Calculated properties

* ordered Hg0.75Zn0.25Te (space group No. 215), tellurium-site antimony (Sb_Te), 1 out of 16: GGA-PBEsol lattice constant a 6.394 Å, mean distance from the doped site to its 4 nearest neighbours 2.680 Å, change in volume per atom -0.401 %